Simulation summary

compound  case  functional  intrinsic atomic orbital partial charge on gallium [e]  mean q_IAO per I ligand [e]  mean IAO charge of the aqua ligands [e]  net atomic charge of the most positive H from IAO population analysis [e]
monocation [GaI2(H2O)4]⁺ in water solution  singlet with an octahedral ligand arrangement  ωB97M-V/SMD//B3LYP-D4 with no outer waters  0.81  -0.34  0.22  0.447